First-principles data

LaTeCl (P4/nmm), at 600 K / r²SCAN+rVV10 / phonon frequency below which 50% of the heat is carried for a grain size of 100 nm 71 cm⁻¹ / phonon frequency below which 90% of the heat is carried for a grain size of 100 nm 183 cm⁻¹
VSc2CaO6 (P1), at 600 K / r²SCAN+U / phonon frequency below which 50% of the heat is carried for a grain size of 100 nm 82 cm⁻¹ / phonon frequency below which 90% of the heat is carried for a grain size of 100 nm 252 cm⁻¹
HoNaSe2 (R-3m), at 300 K / r²SCAN+rVV10 / phonon frequency below which 50% of the heat is carried for a grain size of 100 nm 71 cm⁻¹ / phonon frequency below which 90% of the heat is carried for a grain size of 100 nm 146 cm⁻¹
ordered Ba0.5Ca0.5O (Pnma), at 300 K / r2SCAN / phonon frequency below which 50% of the heat is carried for a grain size of 100 nm 70 cm⁻¹ / phonon frequency below which 90% of the heat is carried for a grain size of 100 nm 308 cm⁻¹
HfS2O8 (Pnma), at 300 K / r2SCAN / phonon frequency below which 50% of the heat is carried for a grain size of 100 nm 66 cm⁻¹ / phonon frequency below which 90% of the heat is carried for a grain size of 100 nm 285 cm⁻¹
SnCaSr2Se4 (P2/m), at 300 K / r²SCAN+rVV10 / phonon frequency below which 50% of the heat is carried for a grain size of 100 nm 64 cm⁻¹ / phonon frequency below which 90% of the heat is carried for a grain size of 100 nm 130 cm⁻¹
MgF2 (I41/amd), at 600 K / r2SCAN / phonon frequency below which 50% of the heat is carried for a grain size of 100 nm 132 cm⁻¹ / phonon frequency below which 90% of the heat is carried for a grain size of 100 nm 322 cm⁻¹
CeSi3N5 (P212121), at 600 K / r2SCAN / phonon frequency below which 50% of the heat is carried for a grain size of 100 nm 82 cm⁻¹ / phonon frequency below which 90% of the heat is carried for a grain size of 100 nm 472 cm⁻¹
Ti2MnNiO6 (R3), at 300 K / r²SCAN+U / phonon frequency below which 50% of the heat is carried for a grain size of 100 nm 99 cm⁻¹ / phonon frequency below which 90% of the heat is carried for a grain size of 100 nm 239 cm⁻¹
CrSO4F (C2/c), at 300 K / r²SCAN+U / phonon frequency below which 50% of the heat is carried for a grain size of 100 nm 101 cm⁻¹ / phonon frequency below which 90% of the heat is carried for a grain size of 100 nm 378 cm⁻¹
VInMgO4 (P4122), at 300 K / r²SCAN+U / phonon frequency below which 50% of the heat is carried for a grain size of 100 nm 91 cm⁻¹ / phonon frequency below which 90% of the heat is carried for a grain size of 100 nm 242 cm⁻¹
Pr2O2Se (P-3m1), at 300 K / r2SCAN / phonon frequency below which 50% of the heat is carried for a grain size of 100 nm 89 cm⁻¹ / phonon frequency below which 90% of the heat is carried for a grain size of 100 nm 138 cm⁻¹
perovskite TcCaO3, at 600 K / r2SCAN / phonon frequency below which 50% of the heat is carried for a grain size of 100 nm 105 cm⁻¹ / phonon frequency below which 90% of the heat is carried for a grain size of 100 nm 445 cm⁻¹
Ba2SiS4 (P21/m), at 600 K / r²SCAN+rVV10 / phonon frequency below which 50% of the heat is carried for a grain size of 100 nm 37 cm⁻¹ / phonon frequency below which 90% of the heat is carried for a grain size of 100 nm 159 cm⁻¹
BeMgS2 (Cm), at 300 K / r2SCAN / phonon frequency below which 50% of the heat is carried for a grain size of 100 nm 120 cm⁻¹ / phonon frequency below which 90% of the heat is carried for a grain size of 100 nm 249 cm⁻¹
CaPdB2O6 (R-3), at 300 K / r2SCAN / phonon frequency below which 50% of the heat is carried for a grain size of 100 nm 114 cm⁻¹ / phonon frequency below which 90% of the heat is carried for a grain size of 100 nm 235 cm⁻¹
Mn2SiO4 (Pnma), at 600 K / r²SCAN+U / phonon frequency below which 50% of the heat is carried for a grain size of 100 nm 79 cm⁻¹ / phonon frequency below which 90% of the heat is carried for a grain size of 100 nm 425 cm⁻¹
Pt3Ge2 (Pnma), at 300 K / r2SCAN / phonon frequency below which 50% of the heat is carried for a grain size of 100 nm 40 cm⁻¹ / phonon frequency below which 90% of the heat is carried for a grain size of 100 nm 103 cm⁻¹
Mg2TaMoO6 (R3), at 600 K / r²SCAN+U / phonon frequency below which 50% of the heat is carried for a grain size of 100 nm 78 cm⁻¹ / phonon frequency below which 90% of the heat is carried for a grain size of 100 nm 196 cm⁻¹
Sr3B2S6 (C2/c), at 300 K / r2SCAN / phonon frequency below which 50% of the heat is carried for a grain size of 100 nm 57 cm⁻¹ / phonon frequency below which 90% of the heat is carried for a grain size of 100 nm 116 cm⁻¹
TaSrAsO6 (P312), at 600 K / r2SCAN / phonon frequency below which 50% of the heat is carried for a grain size of 100 nm 67 cm⁻¹ / phonon frequency below which 90% of the heat is carried for a grain size of 100 nm 176 cm⁻¹
ordered CaSe0.8S0.2 (Immm), at 600 K / r²SCAN+rVV10 / phonon frequency below which 50% of the heat is carried for a grain size of 100 nm 90 cm⁻¹ / phonon frequency below which 90% of the heat is carried for a grain size of 100 nm 142 cm⁻¹
pyrochlore Pt2Y2O7, at 600 K / r2SCAN / phonon frequency below which 50% of the heat is carried for a grain size of 100 nm 81 cm⁻¹ / phonon frequency below which 90% of the heat is carried for a grain size of 100 nm 194 cm⁻¹
Al3AcSrO7 (Cmm2), at 300 K / r2SCAN / phonon frequency below which 50% of the heat is carried for a grain size of 100 nm 62 cm⁻¹ / phonon frequency below which 90% of the heat is carried for a grain size of 100 nm 379 cm⁻¹